Calculated properties

Crystal & System & Method & Remark & Isotropic ¹¹⁵In hyperfine coupling [MHz] & Principal ¹¹⁵In hyperfine value (smallest in size) [MHz] & Principal ¹¹⁵In hyperfine value (middle in size) [MHz] & Principal ¹¹⁵In hyperfine value (largest in size) [MHz] \\
\hline
a-InGaZnO4 (cooling rate 270 K/ps) & In atom (neighbours O at 2.06, 2.15, 2.19, 2.20, 2.21 and 2.37 Å; nearest metal Ga at 3.09 Å; 3.48 Å from the defect) at interstitial H (charge 0; as H on metal; nearest metals Zn at 1.7 Å, Ga at 2.4 Å, Zn at 2.5 Å, Ga at 2.8 Å and In at 3.0 Å) & r2SCAN & a learned potential made the glass; the structure isn't a minimum in HSE06; this method's Ga and In couplings were 30 to 70% too small in two measured radicals; the isotropic part lacks core polarization; this form is never the stable one in HSE06 & -40.2 & -39.1 & -40.7 & -40.8 \\